crystal  symmetry  theory  bulk modulus [GPa]
BaHgS2  Pmc21  r2SCAN  39
Mn2GaO2(BO3)  Pbam  r2SCAN+U  170
Sr16Fe16O47  I4/mmm  r2SCAN+U  160
Al2Na2S3Te  Fmm2  r2SCAN  26
CsCl-type GaIr  -  r2SCAN  246
Ti3Ir3Al2  R3m  r2SCAN  208
TmMgGa  P-62m  r2SCAN+rVV10  69
LaNbSi  P4/nmm  r2SCAN  63
N3Y2Zr  P-3m1  r2SCAN  200
BaO6Ru2  P-31m  r2SCAN  100
Al2As2Ca  R-3m  r2SCAN+rVV10  65
stillwellite-type BCaO5P  -  r2SCAN  107
Al2Fe4Y3  P-1  r2SCAN  82
KMgP  P4/nmm  r2SCAN+rVV10  35
MgZr(PO4)2·4H2O  P-1  r2SCAN+rVV10  40
C2O6SrTl2  R-3m  r2SCAN  42